compound  space group  case  theory  remark  result
amorphous InGaZnO4 with 6.9 OH per nm²  -  surface O atom (bonded to Zn and Ga, and to Al of the adsorbate; 0.6 Å below the adsorbate-free surface's top heavy atom) beside the adsorbed product of the step O-AlMe(OiPr)* + H2O → O-Al(OH)(OiPr)* + CH4 (earlier: AlMe2(OiPr) monomer binds at O-H and loses Me as CH4), coverage 0.86 per nm²  HSE06 ΔSCF on r²SCAN+rVV10 geometries  its lab check passed, but had no case like this; one small patch, and a learned potential made the glass; the surface is metastable, as it has a lower form; the product may have lower forms  BE(O 1s) relative to E_vac of the surface prior to adsorption (single-line experimental calibration) 535.10 eV; O 1s binding energy shift relative to the substrate peak 0.56 eV
V_O–S complex near the a-Al2O3/a-InGa3Zn2O8 interface  -  distance from interface 1 into the amorphous InGa3Zn2O8: 0.3 Å  HISS  one site in one model; a metastable level in HSE06; the glass itself may hold the carrier; includes a wider rearrangement of the stack; the same calculation in HSE06 missed its lab check  ε(+2/+1) − E_VBM, a-InGa3Zn2O8 3.14 eV
monoclinic HfO2  P21/c, monoclinic  O-site C next to Hf-site Zr (CO–ZrHf), charge +3, at a 3-fold site of O, C1 symmetry, local vibrational mode: the highest of 2  DFT (r2SCAN)  its lab check passed, but had no case like this  harmonic isotope shift ν(¹³C) − ν(¹²C) for substitution of the defect C atom -24.2 cm⁻¹; ¹⁶O → ¹⁸O isotope shift of the harmonic frequency for an O atom 1.39 Å from the defect C atom -16.9 cm⁻¹
B-Ta2O5  -  Ar in an interstitial position (Ar_{i})  r²SCAN with HSE06 band edges  a lower state may be missing; the carriers may be the host's own; the guest may have taken a host atom's site  E_ZPL (electron capture, initial charge +3) 3.12 eV; relaxation energy E_rel (electron capture, initial charge +3) 0.87 eV; full width at half maximum of the emission band at 300 K for electron capture at charge +3 0.63 eV